Calculated properties

| compound | case | functional | remark | result |
|---|---|---|---|---|
| atomic F on the Si-terminated tetragonal MoSi2(112) surface | 1.2 F atoms/nm², most stable site | rev-vdW-DF2 | - | F z-coordinate relative to the top atoms of the clean slab (positive towards vacuum) 1.75 Å; shortest F–Si distance 1.64 Å; Bader net atomic charge Q(F) -0.85 e |
| one F atom filling a single Ti vacancy 4.7 Å beneath the Si-terminated (111) facet of TiSi2 (C54) | c > b > a cell setting, F does not stay on the site when relaxed | rev-vdW-DF2 | the clean surface is partly reconstructed | F z-coordinate relative to the top atoms of the clean slab (positive towards vacuum) -5.34 Å; off-center displacement of F 1.36 Å; shortest F–Si distance 1.82 Å; shortest F–Ti distance 2.26 Å; Bader net atomic charge Q(F) -0.91 e; maximal displacement magnitude among host atoms 0.35 Å |